PET-OMAD-S (machine-learned potential) run on Zn3CdTe2Se2 (Cmm2) finished: transverse speed of sound in a polycrystal = 1.954 km/s, elastic Debye temperature = 218.2 K
PET-OMat-S (machine-learned potential) run on Hf3Zr2TiN6 (P2/m) finished: transverse speed of sound in a polycrystal = 3.644 km/s, elastic Debye temperature = 533.9 K
PBEsol run on ordered AlP0.4As0.6 (I-4m2) finished: transverse speed of sound in a polycrystal = 3.615 km/s, elastic Debye temperature = 428.2 K
PBE run on CaZrSi2 (Amm2) finished: transverse speed of sound in a polycrystal = 3.980 km/s, elastic Debye temperature = 482.1 K
SevenNet-l3i5 (machine-learned potential) run on Cr2Mo2FeCoB4 (P2/m) finished: transverse speed of sound in a polycrystal = 3.906 km/s, elastic Debye temperature = 610.7 K
PBE run on ordered Ba0.25Sr0.25Ca0.5F2 (P2/m) finished: transverse speed of sound in a polycrystal = 2.822 km/s, elastic Debye temperature = 372.9 K
PBE run on ordered Al0.5In0.5N (P-4m2) finished: transverse speed of sound in a polycrystal = 3.824 km/s, elastic Debye temperature = 538.2 K
Stillinger-Weber (force field) run on Cd4Zn2TeS5 (C2) finished: transverse speed of sound in a polycrystal = 2.744 km/s, elastic Debye temperature = 312.7 K
PET-OMat-S (machine-learned potential) run on Ti3Co3SiGe2 (P-6) finished: transverse speed of sound in a polycrystal = 3.449 km/s, elastic Debye temperature = 481.0 K
PBEsol run on IrNiSi2 (Pmm2) finished: transverse speed of sound in a polycrystal = 3.133 km/s, elastic Debye temperature = 449.8 K
PBEsol run on ordered Mg0.5Zn0.5Al2O4 (F-43m) finished: transverse speed of sound in a polycrystal = 4.970 km/s, elastic Debye temperature = 778.5 K
PET-MAD-S 1.6 (machine-learned potential) run on Ca3Ag3AsP2 (P-6) finished: transverse speed of sound in a polycrystal = 2.792 km/s, elastic Debye temperature = 337.5 K
PBE run on luzonite-type In0.25Ga0.75P (P-43m) finished: transverse speed of sound in a polycrystal = 3.252 km/s, elastic Debye temperature = 382.2 K
SevenNet-0 (machine-learned potential) run on ordered Al0.75In1.25O3 (P1) finished: transverse speed of sound in a polycrystal = 3.239 km/s, elastic Debye temperature = 486.0 K
Stillinger-Weber (force field) run on ordered Zn0.2Cd0.8S0.8Se0.2 (Cm) finished: transverse speed of sound in a polycrystal = 2.786 km/s, elastic Debye temperature = 317.7 K
MACE-MPA-0 (machine-learned potential) run on Sc3In2GaN6 (R3) finished: transverse speed of sound in a polycrystal = 3.071 km/s, elastic Debye temperature = 420.7 K